MoN (space group Pnma), Pt diffusing by the vacancy mechanism, on the Mo site, paired with a V_Mo, axes b < c < a; RPBE on r2SCAN geometries (remark: not checked against measurements; the perfect host can distort, which makes this less sure; a structure wasn't relaxed in its final electronic state; activation energies built on it missed their lab check); energy barrier for migration parallel to [010] 2.79 eV; upper bound on Em for in-plane migration in (100) 2.89 eV; upper-bound activation energy for migration in three dimensions 3.02 eV
H2PO4⁻-induced splitting of the Si–N bond of the water-solvated silicon nitride cluster Si(NHSiH3)F2-NHSiH3, extra explicit waters: 3, etchant: 1 M, mechanism: associative; ωB97M-V/C-PCM//B3LYP-D4 (remark: this method missed its lab check; ωB97M-V's Si-N barriers are far below those from measured etch rates); maximum Gibbs energy rise from the reactants or any minimum to a later transition state at 25 °C 34.4 kJ mol⁻¹; log10 of the per-bond transition state theory rate in s⁻¹ at 25 °C in 1 M etchant 6.8
clean anatase TiO2(101) surface, intact adsorbed W(CO)6, adsorption density 0.86 nm⁻²; r2SCAN on r2SCAN+rVV10 geometries; adsorbate-induced vacuum level shift relative to the adsorbate-free surface -0.61 eV
atomic Cl adsorbed on Ru/Si-terminated CsCl-type RuSi(110) precovered with 8.2 Cl per nm², simulation cell of 0.97 nm² in the surface plane; rev-vdW-DF2 (remark: this method missed its lab check on clean surfaces; the surface itself rearranges; the layer rearranges into a higher form than its reference, and a lower one may exist; the layer has a lower arrangement that the search missed; the search may have missed a lower arrangement of the layer); energy of adsorption (negative = exothermic) -2.33 eV; ΔΔE_ads vs. clean surface (positive = weaker binding) 0.71 eV
TiSi2 (space group Fddd), random substitution of silicon by zinc, 11.9 defects per 100 lattice sites, i.e. 18% of the Si sublattice; r2SCAN on PBEsol geometries; estimated relative weight of Ti states in the Fermi-level PDOS 80 %; estimated relative weight of Si states in the Fermi-level PDOS 13 %; estimated relative weight of Zn states in the Fermi-level PDOS 8 %
HfO2/SiO2/strained-Si0.75Ge0.25(001) stack (Si in-plane lattice parameter), O atom (bonded to 2 Si at 1.65 to 1.66 Å with an angle of 144°; 3.3 Å from the defect's centre; 2.8 Å into the amorphous SiO2 from the SiO2/HfO2 interface nearest the channel's lower face) at a Si dangling bond (backed by two Ge and one Si) with added S (charge -1; 0.2 Å into the Si0.75Ge0.25 from the Si0.75Ge0.25/SiO2 interface at the channel's lower face) in a stack; HSE06 ΔSCF (remark: atoms' shifts narrowly missed their lab check; one small model of the interface; the alloy is an ordered stand-in); ΔBE (O 1s, same atom, with defect minus without) -0.56 eV
interstitial O defect in the near-interface region of an amorphous Al2O3/bixbyite In2O3(001) stack, 7.5 Å into the bixbyite In2O3 from interface 1, bonded to 1 In + 2 O at charge +2, bonded to 4 In at charge -2, Fermi level at the VBM of bixbyite In2O3, against O2 molecules; HSE06 hybrid DFT (remark: one site in one model; not converged with the cell's size; not checked against measurements); defect formation energy in charge state +2 -0.34 eV
TS(VOCl3 + SiHCl3 → VO(SiCl3)Cl2 + HCl, gas-phase silylation), via the spin-singlet route; ωB97X-D3(BJ); breaking V–Cl bond length 2.42 Å; V–Cl Mayer BO (bond being broken) 0.63; breaking H–Si bond length 1.94 Å; H–Si Mayer BO (bond being broken) 0.15; length of the developing vanadium–silicon bond 2.65 Å; MBO(V···Si) for the bond being formed 0.69
SiO2 on Si0.5Ge0.5(001) strained to Si, Si dangling bond (backed by two Si and one Ge, a centre of the Pb family) near the interface, 0.9 Å into the Si0.5Ge0.5 from interface 1, total charge 0, reaction: Si• + HCl → Si-Cl + H; r2SCAN+rVV10 (remark: one path at one site in one model; the released atom ends up bonded, not free; the products have a lower arrangement; not checked against measurements); energy change of the reaction (products minus reactants) -0.37 eV
ordered Hf0.5Zr0.5O2 (space group Pc), La–Y defect pair (La_Zr–Y_Hf), polar orthorhombic phase, Hf and Zr in alternate (001) planes, charge -1, spin 1/2, about C1 symmetry, nucleus: Zr with 7 O at 2.03 to 2.31 Å, 2.13 Å from the atom with the most spin; PBEsol on HSE06 geometries (remark: this charge is never the stable one; the isotropic part lacks core polarization); axial hyperfine parameter b of ⁹¹Zr (defined by A∥ = a + 2b) -1.16 MHz
reaction SiH2Cl2* → SiHCl2* + H* on Si-terminated IrSi(011) (axes b < a < c) precovered with 4.4 PF3 per nm², simulation cell of 1.57 nm² in the surface plane; harmonic transition-state theory on RPBE//rev-vdW-DF2; lg(k_rev/s⁻¹) at 300 °C, site-normalised, unit coverages 7.3; log₁₀ of the reaction probability per gas-surface collision at 300 °C, without blocking by the layer -20.4
dehydrated amorphous SiO2 with strained, exposed Si sites and 1.4 free OH/nm², C atom (bonded to H, 2 C and Mg; C-C 1.42 Å, C-Mg 2.33 Å; one of 5 alike) of intact adsorbed MgCp2, adsorption density 0.69 nm⁻²; r2SCAN ΔSCF on r2SCAN+rVV10 geometries (remark: its lab check passed, but had no case like this; one small patch, and a learned potential made the glass; the surface is metastable, as it has a lower form; partly dissociated, with a bond stretched by over 18%; at best metastable, as a reacted form is lower); binding energy Eb of the carbon 1s level with respect to the vacuum level of the surface without adsorbates (calibrated to one measured line) 290.28 eV